DFT results

bare Ru(0001) slab, reaction C5H9O2* → C4H9* + CO2 at a full inhibitor layer of pivalic acid (bound by tBuCOOH → C5H9O2* + ½ H2; 3.8 per nm²), 1.57 nm² cell by transition-state theory on optB88-vdW//r2SCAN+rVV10 (remark: r2SCAN+rVV10 missed its lab check on layers' densities and losses; a higher saddle may lie on the way; other bonds change too; with estimated vibrations) → Arrhenius activation energy of the forward reaction (250 °C) 1.69 eV, log10 of the rate constant of the forward reaction in s⁻¹ (250 °C) -3.0, log10 of the reverse rate constant in s⁻¹ (250 °C) 9.2
amorphous Al2O3 with 7.2 OH per nm², reaction C6H5O* + H* → phenol at a full inhibitor layer of phenol (bound by phenol + OH* → C6H5O* + H2O; 3.6 per nm²), 1.11 nm² cell by transition-state theory on ωB97M-V//r2SCAN+rVV10 (remark: r2SCAN+rVV10 missed its lab check on layers' densities and losses; one patch of a glass that a learned potential made; the slab has a lower form) → Arrhenius activation energy of the forward reaction (250 °C) 0.48 eV, log10 of the rate constant of the forward reaction in s⁻¹ (250 °C) 7.9, log10 of the reverse rate constant in s⁻¹ (250 °C) 10.6, Arrhenius activation energy of desorption of the gaseous product (250 °C) 0.88 eV, log10 of the rate constant of desorption of the gaseous product in s⁻¹ (250 °C) 9.2